{"compound": "ZrSHCl", "space_group": "No. 160", "system": "2D sheet, 1 layer thick", "method": "HSE06+D3", "calculated lowest direct band-gap energy E_dir [eV]": 3.136, "direction-averaged hole mass mh (harmonic mean) [mₑ]": 0.567}
{"compound": "(101)-oriented RuRh2Ga3 surface", "space_group": "No. 123", "system": "film 8.5 angstroms in thickness", "method": "r2SCAN meta-GGA", "calculated band gap [eV]": 0.00}
{"compound": "LiLa4Ti3O12", "space_group": "No. 2", "method": "r2SCAN meta-GGA", "a [Å]": 5.560, "lattice constant b [Å]": 5.580, "c lattice constant [Å]": 7.864}
{"compound": "(100)-oriented In3Al2PAs4 surface", "space_group": "No. 44", "system": "film 4.1 angstroms in thickness", "method": "OFR2", "electron affinity [eV]": 3.51}
{"compound": "(10-10)-oriented MnNi3Zn2 surface", "space_group": "No. 164", "system": "film 7.0 angstroms in thickness", "method": "HSE12", "remark": "doubtful", "WF [eV]": 4.15}
{"compound": "Y6TaNbO14", "space_group": "No. 12", "method": "HSE06 hybrid DFT", "calculated largest Eg near the Fermi energy [eV]": 4.702, "calculated E_LUMO − E_HOMO [eV]": 4.702}
{"compound": "(110)-oriented Pd5Ge surface", "space_group": "No. 12", "system": "film 13.3 angstroms in thickness", "method": "HSE06 hybrid DFT", "density of states N(E) averaged over approximately EF ± 0.2 eV [states/eV per atom]": 0.349}
{"compound": "Nb4InSiC2", "space_group": "P-6m2", "system": "neutral Nb vacancy (site 2 of 2), 32-atom cell", "method": "r2SCAN meta-GGA", "density of states N(E) averaged over approximately EF ± 0.4 eV [states/eV per atom]": 0.446}
{"compound": "In3Al3B2N8", "space_group": "No. 35", "system": "substitutional tin on the indium site (site 2 of 2), 1/6 substitution", "method": "r²SCAN+rVV10", "total magnetization of the cell [μ_B]": 0.998, "highest spin moment of any atom [μ_B]": 0.112}
{"compound": "InGa2Al3As6", "space_group": "No. 146", "method": "r2SCAN meta-GGA", "a [Å]": 7.016, "c lattice constant [Å]": 19.99}
{"compound": "Sr4Pb4Si3Ge", "space_group": "No. 6", "method": "DFT (PBEsol)", "calculated band gap [eV]": 0.00}
{"compound": "In4PAs2Sb", "space_group": "I-42m", "method": "r2SCAN meta-GGA", "a [Å]": 6.174, "c lattice constant [Å]": 12.30, "theoretical density [g/cm³]": 5.397, "average nearest-neighbor distance [Å]": 2.621, "min. internuclear distance [Å]": 2.570}